First-principles data

When the (311) surface of Y16Rh15In in Fm-3m is calculated with r²SCAN, the surface energy is 1.4 J/m².

When the (110) surface plane of Zr2Au3 in P4/nmm, #129 is calculated with GGA-PBEsol, the surface energy is 1.4 J/m².

We ran r²SCAN on the (211) surface plane of BaPdP2O7 in Pnma, #62 (remark: may be polar) and found that its surface energy is 0.8 J/m².

We ran r²SCAN on the (4-1-32) surface plane of AgAsS2 in R-3, #148 and found that its surface energy is 0.3 J/m².

We ran r²SCAN on the (0001) surface plane of Ba3La4O9 in R3, #146 (remark: may be polar) and found that its surface energy is 0.8 J/m².

When the (212) surface plane of CeIn2Bi in P4/mmm, #123 is calculated with r²SCAN, the surface energy is 0.6 J/m².

We ran r2SCAN+rVV10 on the (211) surface plane of LiSc3Pt4 in Im-3m, #229 and found that its surface energy is 1.6 J/m².

We ran r2SCAN+rVV10 on the (112) surface of Cu2MgSnSe4 in I-4 (remark: may be polar) and found that its surface energy is 0.6 J/m².

We ran r2SCAN+rVV10 on the (001) surface plane of AlCl3 in C2/m, #12 and found that its surface energy is 0.1 J/m².

We ran r²SCAN on the (120) surface plane of BaSr3Ti4O12 in Pmm2, #25 and found that its surface energy is 1.1 J/m².

When the (22-1) surface of CaMnSi2O6 in C2/c is calculated with r2SCAN+U, the surface energy is 1.1 J/m².

When the (010) surface plane of Ca5Rh14B10 in Fmmm, #69 is calculated with r²SCAN, the surface energy is 1.9 J/m².

When the (110) surface plane of Th2Ni5B4 in C2/m, #12 (spin polarization neglected) is calculated with r²SCAN, the surface energy is 1.9 J/m².

We ran r²SCAN on the (120) surface plane of Ca5Ga2As6 in Pbam, #55 (remark: perhaps lowered by a distortion) and found that its surface energy is 0.9 J/m².

We ran r2SCAN+rVV10 on the (30-1) surface plane of Ag2Ga2Te3S in C2, #5 and found that its surface energy is 0.5 J/m².

We ran r²SCAN on the (001) surface plane of ordered Hf0.8Ti0.2C in I4/m, #87 and found that its surface energy is 1.8 J/m².

When the (210) surface plane of Zr4MnCu in P4/mcc, #124 is calculated with r²SCAN, the surface energy is 2.0 J/m².

When the (11-21) surface of Sc3Ir2In3 in P-62m is calculated with r2SCAN+rVV10, the surface energy is 1.5 J/m².

When the (20-3) surface plane of perrierite-type Sr4Ti5Si4O22 in C2/m, #12 is calculated with r²SCAN (remark: may be polar), the surface energy is 1.2 J/m².

We ran r2SCAN+rVV10 on the (010) surface plane of NaTlBi4 in Cmcm, #63 (remark: perhaps lowered by a distortion) and found that its surface energy is 0.4 J/m².

When the (103) surface plane of Ta2B in I4/mcm, #140 is calculated with r²SCAN, the surface energy is 3.3 J/m².

When the (01-15) surface plane of MnZrO3 in R3c, #161 is calculated with r²SCAN, the surface energy is 1.4 J/m².

We ran r²SCAN on the (20-25) surface plane of Mn3Fe2 in R-3m, #166 and found that its surface energy is 1.8 J/m².

When the (221) surface of Y3GaS6 in Cmc21 is calculated with r²SCAN, the surface energy is 0.6 J/m².